| Formula | Space group | Functional | Re ε_r at 633 nm wavelength | Absorptive part ε_2 of the complex permittivity for 633 nm light |
|---|---|---|---|---|
| Sr3CoMn2O9 | C2/m, #12 | r2SCAN+U | 11 | 7.5 |